r2SCAN predicts that CaSnIrO<sub>6</sub> (space group #163) (at 300 K) has a size of cubic forces relative to harmonic forces in per cent for classical thermal motion of 15, a percentage contribution of four-phonon processes to the scattering of heat-carrying phonons of 4 and a 100 × κ<sub>C</sub>/(κ<sub>P</sub> + κ<sub>C</sub>) of 3.